Simulation summary

rev-vdW-DF2//r2SCAN+rVV10 gives dicobalt hexacarbonyl tert-butylacetylene adsorbed on β-Si3N4(0001) with 6.0 NH2 and 6.0 NH per nm² (coverage 0.67 per nm², intact) (remark: not checked against measurements) an adsorbate binding energy E$_b$ (more negative = stronger binding) of -0.75 eV.
r2SCAN-D4//ωB97X-D3(BJ) gives the gas-phase ion-pair formation e⁻ + GeFCl2 → GeCl2⁺ + F⁻ + e⁻ (remark: not checked against measurements) a thermochemical threshold E$_{th}$(0 K) of 10.05 eV.